[RPBE//rev-vdW-DF2] atomic hydrogen adsorbed on the Al-terminated (100) surface of RuAl with 14.9 preadsorbed fluorine atoms per nm², 1.07 nm² cell (remark: the same calculation in rev-vdW-DF2 missed its lab check on clean surfaces; the surface itself rearranges): formation energy w.r.t. H2 gas = -0.21 eV, coverage-induced change in adsorption energy from the clean surface (positive if weaker) = -0.05 eV
[ωB97M-V/C-PCM//B3LYP-D4] the aqueous cleavage of the Si-N bond of Si(NHSiH3)3-NH2 (a cluster model of silicon nitride) by H2SO4, 3 further explicit waters, etchant at 1 mol/L, its parts already together, associative path (remark: this method missed its lab check; the change with temperature is unreliable; ωB97M-V's Si-N barriers are far below those from measured etch rates): log10 of the per-bond transition state theory rate in s⁻¹ at 80 °C with 1 M preformed etchant complex = 5.1, log10 of the per-bond transition state theory rate in s⁻¹ at 160 °C with 1 M preformed etchant complex = 6.1
[r²SCAN-D4//ωB97X-D3(BJ)] gas-phase oxidative addition Pt(CH3)2(cod) + H2 → PtH2(CH3)2(cod), cod: 1,5-cyclooctadiene (remark: the same calculation in ωB97M-V missed its lab check on activation energies): enthalpy of activation at 298 K (singlet pathway, from separated reactants) = 96.4 kJ/mol
[ωB97X-D3(BJ)] gaseous Si(NMe2)3(OMe)⁺, doublet, cation of: tris(dimethylamino)(methoxy)silane: zero-point vibrational energy = 7.985 eV
[DFT (PBEsol)] MgO:Be (rock salt, 1 Be_Mg in 16 f.u.), (111) film at +1% biaxial strain, space group Cm, pseudocubic axes a ≤ b ≤ c (remark: the same calculation in r2SCAN+rVV10 missed its lab check; r2SCAN+rVV10 missed a lab check of how strain shifts anatase's soft mode): soft-mode frequency ω_s in the a direction = 361 cm⁻¹, soft-mode frequency ω_s in the b direction = 361 cm⁻¹, wavenumber of the soft transverse optical phonon polarised along c = 361 cm⁻¹, Δε_soft/ε_ion along a = 0.16, soft-mode fraction of the ionic dielectric constant along b = 0.16, proportion of the ionic dielectric response along c arising from the soft phonon = 0.16
[RPBE//rev-vdW-DF2] CHC/Rh(111), 1.01 nm² cell (remark: the surface itself rearranges): ΔE_f per adsorbate at 9.9 nm^-2 vs. CH4(g) and H2(g), mean = 4.26 eV
[RPBE] P substituting for Al at the (101)[010] symmetric tilt grain boundary in θ-CuAl2, 1.08 solute atoms per nm² (remark: not checked against measurements; a lower structure of the clean boundary exists): segregation energy from the same sort of site in bulk CuAl2 (negative if bound) at the most stable site = -0.19 eV
[DD-PBE0] interstitial H in amorphous In-Ga-Zn oxide (In:Ga:Zn = 1:1:2), 162-atom sample no. 7, Fermi level at the conduction band minimum, against ½H2 (remark: a learned potential made the glass; not checked against measurements; includes a lasting rearrangement of the glass): minimum formation energy across sites in the -1 charge state (O–H configuration with two electrons trapped nearby) = -0.34 eV
[r²SCAN+rVV10] SF6 adsorbed on chlorinated m-HfO2(-111) (2.3 nm⁻² terminal Cl, 6.9 nm⁻² bridging Cl), coverage 0.76 per nm², intact (remark: not checked against measurements): ΔE_ads (negative means binding) = -0.27 eV
[DD-RSH-CAM] ferroelectric LiTaO3 (space group R3c, rhombohedral), ruthenium interstitial (Ru_i) (remark: a lower state may be missing; a further charge may be stable; the carriers may be the host's own; a charge may not be stable; this method missed its lab check): maximum stable charge state = 6 e
[r²SCAN+rVV10//rev-vdW-DF2] the reaction Mo(CH2CHCH2)* → Mo(CH2CCH2)* + H* on Mo(111) (remark: the same calculation in rev-vdW-DF2 missed its lab check): barrier height from the adsorbed reactant to the transition state = 0.80 eV
[LAK ΔSCF on r²SCAN geometries] amorphous phase of In-Ga-Zn-O with 5:1:3 cation stoichiometry, O atom (neighbours In at 2.10 Å (which has 5 O), In at 2.11 Å (6 O), In at 2.15 Å (6 O)), defect-free, quenched sample 1 (remark: not checked against measurements; a learned potential made the glass): O 1s core-level binding energy shift relative to the O average in the defect-free film = -0.60 eV